According to r2SCAN+rVV10, Rh(111)/Ta2O5(100) (B-type pentoxide structure) (remark: this method failed a lab check: a work of adhesion's change between two substrates) has a work of separation W_sep of 1.26 J/m^2, an adhesion work (no more than twice the surface energy of the metal) of 1.26 J/m^2 and a θc of 122 degrees.